First-principles data

With r²SCAN on HSE06 geometries, we obtain for Mg on Zr's site next to Ta on Zr's site in monoclinic ZrO2 (P21/c) (charge -2, spin 1/2, about C1 symmetry, nucleus: Zr with 7 O at 2.06 to 2.28 Å, 3.45 Å from the atom with the most spin) (remark: hardly checked against measurements for such a metal; the isotropic part lacks core polarization; in a test radical the isotropic part was over 25% off the all-electron value) a ⁹¹Zr dipolar hyperfine term T (A∥ = a_iso + 2T) of 0.51 MHz. Calculations on the band of the bend of CH bonded to two C (the 9th highest in wavenumber of 9 such; one mode per cell) at the reacting site after the step O-H* + SiPh(OMe)3 → O-SiPh(OMe)2* + MeOH on hydroxylated α-Al2O3(0001), with 15.3 bridging OH per nm² (1.4 nm² cell) with rev-vdW-DF2 (remark: such values missed their lab check in r2SCAN+rVV10; the product may have lower forms) yield a harmonic normal-mode frequency of 692 cm⁻¹. Calculations on a missing O atom near the interface of Al-doped HfO2/SiO2 on an Si(001) substrate (0.8 Å into the amorphous SiO2 from interface 2, the first interface of SiO2 with HfO2, total charge 0, reaction: Si-Si + HF → Si-F + H-Si) with RPBE (remark: one path at one site in one model; may include a change elsewhere in the stack; not checked against measurements) yield an Ea (forward) of 0.86 eV, a reverse barrier of 1.89 eV and a total-energy change from initial to final state of -1.03 eV. Calculations on a vanadium substitutional on Si paired with a Si vacancy in 4H-silicon carbide (P6_3mc) (4H polytype, charge -1, spin 1, on the hexagonal site of Si and the quasi-cubic site of Si, about Cs symmetry, nucleus: Si with 4 C at 1.84 to 1.90 Å, 1.84 Å from the atom with the most spin) with r²SCAN on HSE06 geometries (remark: the isotropic part lacks core polarization) yield a ²⁹Si isotropic hyperfine coupling constant of 13.3 MHz and a ²⁹Si dipolar hyperfine coupling T (A∥ = a_iso + 2T) of 0.14 MHz. With DFT-PBEsol, we obtain for an isolated Ag adatom on Ti(0001) under 3% biaxial compressive strain (remark: a lower site may have been missed; the program warned about an electronic state; the clean slab's structure differs between functionals) a nearest-neighbor Ti distance at the lowest-energy site of 2.66 Å, a vertical adatom height in the most favourable adsorption site, referenced to the clean surface's outermost atom of 1.65 Å and an abs(ms) of the adatom from Hirshfeld partitioning, lowest-energy adsorption site of 0.00 μB. With DFT-HSE06, we obtain for Os on Ga's site in zinc-blende GaP (F-43m) (charge 0, spin 1/2, about C3v symmetry, nucleus: P with 1 Os at 2.30 Å and 3 Ga at 2.37 Å, 2.3 Å from the atom with the most spin) (remark: the isotropic part lacks core polarization) an A_iso(³¹P) of 102 MHz and a dipolar ³¹P hyperfine coupling T (A∥ = A_iso + 2T) of 29.3 MHz. Calculations on C on O's site next to Zr on Si's site in alpha-quartz SiO2 (P3221) (charge +1, spin 1/2, about C1 symmetry, nucleus: Zr with 5 O at 1.89 to 2.58 Å and 1 C at 2.13 Å, part of the defect, 2.13 Å from the atom with the most spin) with DFT-HSE06 (remark: a lower, rearranged state exists) yield an atomic f spin population ρf (PAW sphere) of 0.001 electrons. With DFT-PBEsol, we obtain for B diffusion along the Σ5(210)[001] STGB in fcc Cu (remark: the same calculation in r2SCAN missed its lab check) a segregation energy from the Cu lattice interior, most stable bulk site as reference (negative = stable segregation) of -1.68 eV. With HISS, we obtain for H_i near the SiO2/GaN interface, both polar faces of GaN (1.8 Å into the amorphous SiO2 from interface 1, the Ga face, (0001), of GaN against SiO2, bonded to 1 O at charge +1, bonded to 1 Si at charge -1, Fermi level at the VBM of GaN, against H2 molecules) (remark: one site in one model; its depth differs with its charge; not checked against measurements) a formation energy of the defect with charge q = +1 of -2.39 eV. Calculations on outward oxygen transport at the (10-10)-oriented ruthenium surface (the most weakly bound atom of an adsorbed layer of 10.1 O atoms/nm² (7 per cell), with the others left on the surface, from its most stable site up to 2.15 Å deep to that on the surface) with r²SCAN+rVV10 on rescaled rev-vdW-DF2 geometries (remark: not checked against measurements; a lower route may have been missed; the saddle leads to a state with another adatom moved; not the effective barrier, as the route passes a lower minimum that would trap the atom) yield an energy of the saddle point relative to the starting site, without zero-point energy of 0.32 eV. With HSE06 ΔSCF on r²SCAN geometries, we obtain for an O atom (neighbours Ga at 1.92 Å (which has 4 O), In at 2.24 Å (5 O), In at 2.24 Å (6 O), In at 2.27 Å (6 O); 1.68 Å from the defect) at an O vacancy with one H 3.7 Å away (charge +1; as H on metal; the missing O was bonded to 3 In and 2 Zn; the metals nearest to the vacant site are Zn at 2.2 Å, In at 2.2 Å, In at 2.3 Å, In at 2.5 Å and Zn at 2.5 Å) in amorphous mixed oxide of indium, gallium and zinc in the atomic proportions 2:1:3 (remark: not checked against measurements; a learned potential made the glass; without the cell's charged background, about 0.2 eV higher per unit of positive charge) a ΔBE(O 1s) relative to the O mean in the defect-free film of 0.14 eV. Calculations on the band of the rock of CH2 bonded to C and Rh (one mode per cell) at the reacting site after the step ZnEt2 → ZnEt* + Et* on bare Rh(111) (1.0 nm² cell) with DFT-PBEsol (remark: not checked against measurements; the product may have lower forms) yield an IR intensity per cell with the field normal to the surface of 0.0 km/mol. Calculations on Ge diffusion via vacancies in niobium carbide (Fm-3m) (on C's site, paired with a vacancy of C) with RPBE on r²SCAN geometries (remark: not checked against measurements; the ideal crystal is unstable in this method; activation energies built on it missed their lab check) yield an Em (3D) of 3.03 eV and an energy of the highest solute–vacancy exchange transition state above the lowest-energy solute–vacancy pair of 3.03 eV. Calculations on an O atom (bonded to 3 Ga; 3.43 Å from the defect) at interstitial H (charge -1; as a hydroxyl; nearest metals Ga at 2.6 Å, In at 2.7 Å, Ga at 2.8 Å, Ga at 3.1 Å and Ga at 3.2 Å) in amorphous In-Ga mixed oxide with a molar In-to-Ga ratio of 1:5 with DFT-r2SCAN (remark: not checked against measurements; a learned potential made the glass; metals trap two of the electrons, and in HSE06 such forms are almost never as stable as charge +1; includes a lasting rearrangement of the glass; without the cell's charged background, about 0.2 eV higher per unit of positive charge; with the core hole its sign may differ) yield an initial-state O 1s binding energy relative to the average for oxygen in the defect-free film of 0.36 eV and a ΔEB(O 1s, initial state) with respect to the same site in the defect-free cell of 0.08 eV. With ωB97X-D3(BJ), we obtain for the gas-phase reaction of RhH(PF3)3 with SiH2Cl2 giving the oxidative-addition product RhH2(SiHCl2)(PF3)3 a Hirshfeld charge on Rh in the product of 0.03 e. Calculations on bis(cyclopentadienyl)ruthenium adsorbed on a bare Pt(111) slab (coverage 0.94 per nm², intact) with rev-vdW-DF2 (remark: partly dissociated, with a bond stretched by over 18%) yield a shortest interfacial Ru-Pt bond, adsorbate Ru to substrate Pt of 2.51 Å.